An Au_Sc[0] center in Sc2PdAu in P4/mmm (32-atom host supercell) was studied in HSE06, where its electronic density of states near the Fermi level (within about 0.4 eV) equals 0.507 states/eV per atom.
A P_Se center (site 4 of 4) in Ta3MnSe8 in Imm2 (1 in every 16 substituted) was studied in rVV10 (remark: not the ground state), where its electronic density of states near the Fermi level (within about 0.4 eV) equals 0.521 states/eV per atom, its spin polarization near EF equals -7.86 %, its M_tot per cell equals 3.375 Bohr magnetons and its maximum local spin moment equals 2.003 Bohr magnetons.
Within r2SCAN, A15 V3Sn in Pm-3n is found to have an electronic density of states near the Fermi level (within about 0.4 eV) of 1.265 states/eV per atom.
Within PBEsol, Cr substituting for W in TiV4W in F-43m (1 in 4) is found to have an electronic density of states near the Fermi level (within about 0.4 eV) of 1.365 states/eV per atom.
Within vdW-DF3-opt1, a neutral La vacancy in La2Ir3Ga in R-3m (24-atom cell) is found to have an electronic density of states near the Fermi level (within about 0.4 eV) of 0.567 states/eV per atom.
Within PBEsol, an In_Hf center (4-fold site) in Hf3Ge2 in P4/mbm (1 in every 18 substituted) is found to have an electronic density of states near the Fermi level (within about 0.4 eV) of 0.543 states/eV per atom.
Within SOGGA, a V_O[0] center (next to 4 Ga) in ZnGa5O8 in I-4m2 (28-atom host supercell) is found to have an electronic density of states near the Fermi level (within about 0.4 eV) of 0.057 states/eV per atom.
A Cl_Se center (next to 1 Ca and 5 La) in CaLa4Se5 in I4/m (1 in every 15 substituted) was studied in r2SCAN+D3(BJ), where its electronic density of states near the Fermi level (within about 0.4 eV) equals 0.523 states/eV per atom.
TiNb4 in I4/m was studied in r2SCAN-L, where its electronic density of states near the Fermi level (within about 0.4 eV) equals 1.491 states/eV per atom.
Within r2SCAN, Zr2S in P63/mmc is found to have an electronic density of states near the Fermi level (within about 0.4 eV) of 0.473 states/eV per atom.
A B_N center (site 4 of 4) in Ta3Nb4N7 in I4/mmm (doped with 7.14% boron) was studied in PBEsol, where its electronic density of states near the Fermi level (within about 0.4 eV) equals 0.399 states/eV per atom.
Within PBEsol, Co3Ga2Ge in Cmmm is found to have an electronic density of states near the Fermi level (within about 0.4 eV) of 0.575 states/eV per atom, a spin polarization near EF of 16.79 % and a maximum local spin moment of 0.540 Bohr magnetons.
Within HSE06, Co6NiCu3 in P3m1 is found to have an electronic density of states near the Fermi level (within about 0.4 eV) of 0.332 states/eV per atom, a spin polarization near EF of -30.59 % and a maximum local spin moment of 2.148 Bohr magnetons.
Within HSE03, a V_Al[0] center (site 1 of 6) in WAl3 in C2/m (32-atom host supercell) is found to have an electronic density of states near the Fermi level (within about 0.4 eV) of 0.281 states/eV per atom.
A Na_Sr center in LiSr3IrO6 in R-3c (1 in every 12 substituted) was studied in PBEsol, where its electronic density of states near the Fermi level (within about 0.4 eV) equals 0.379 states/eV per atom, its spin polarization near EF equals -42.76 %, its M_tot per cell equals 8.976 Bohr magnetons and its maximum local spin moment equals 0.998 Bohr magnetons.
Within r2SCAN+SOC, a Nb_Zr center in ZrAgCu in P-6m2 (1 in every 12 substituted) is found to have an electronic density of states near the Fermi level (within about 0.4 eV) of 0.585 states/eV per atom.